Calculated properties

rev-vdW-DF2 run on Al(CH3)3 on Al-precovered Mo(110) (14.3 Al/nm²), A = 1.12 nm² (remark: this method missed its lab check on clean surfaces; an adsorbed state may be short-lived) finished: adsorption energy ΔE_ads (exothermic negative) = -0.65 eV, adsorption energy difference from the bare surface (positive if weaker) = 1.21 eV
optB88-vdW//rev-vdW-DF2 run on SiI3OCH3 adsorbed on the Si-terminated NbSi2(10-12) surface pre-covered by 11.7 O nm⁻², A = 1.53 nm² (remark: the same calculation in rev-vdW-DF2 missed its lab check on clean surfaces; the surface itself rearranges; the layer has a lower arrangement that the search missed; may include a further rebuilding of the surface) finished: adsorption energy ΔE_ads (exothermic negative) = -1.02 eV
rev-vdW-DF2 run on SiHCl3 on Co/Si-terminated CoSi(100) in the presence of preadsorbed PF3 (4.3 × 10¹⁴ cm⁻²), A = 1.17 nm² (remark: this method missed its lab check on clean surfaces; an adsorbed state may be short-lived) finished: adsorption energy ΔE_ads (exothermic negative) = -0.65 eV
optB88-vdW//rev-vdW-DF2 run on ring adsorbate cyclo[CH2CH2CH2CH2CH2CH2] on TiSi2 (C54)(131) (Si/Ti-terminated, a < b < c) (remark: the same calculation in rev-vdW-DF2 missed its lab check) finished: adsorption energy ΔE_ads (exothermic negative) = -0.90 eV, formation energy referenced to gas-phase CH4 and H2 = 2.93 eV
r2SCAN+rVV10//rev-vdW-DF2 run on SiH2Cl2 on Si-terminated tetragonal WSi2(112) in the presence of preadsorbed fluorine (14.5 × 10¹⁴ atoms/cm²), A = 1.24 nm² (remark: the same calculation in rev-vdW-DF2 missed its lab check on clean surfaces; the surface itself rearranges; the layer rearranges into a lower form than its reference; the layer has a lower arrangement that the search missed; may include a further rebuilding of the surface) finished: adsorption energy ΔE_ads (exothermic negative) = -0.39 eV, adsorption energy difference from the bare surface (positive if weaker) = 0.00 eV
rev-vdW-DF2 run on AlH(CH3)Cl adsorbed on RuAl(110) exposing both Al and Ru atoms (remark: this method missed its lab check) finished: adsorption energy ΔE_ads (exothermic negative) = -2.92 eV, E_form using solid Al and CH4, HCl and H2 gases as references = -2.94 eV
RPBE-D3//r2SCAN+rVV10 run on CHF3 on a fluorinated bixbyite In2O3(111) slab with 3.4 F in bridging sites per nm², molecular adsorption, coverage 0.56 nm⁻² (remark: not checked against measurements) finished: adsorbate binding energy Eb (more negative = stronger binding) = -0.27 eV
r2SCAN+rVV10 run on (benzene)(1,3-cyclohexadiene)ruthenium adsorbed on bare θ-TaN(0001), ending in Ta, molecular adsorption, coverage 1.12 nm⁻² (remark: this method missed its lab check; the program warned about an electronic state; partly dissociated, with a bond stretched by over 18%; the surface is metastable, as it has a lower form) finished: adsorbate binding energy Eb (more negative = stronger binding) = -6.42 eV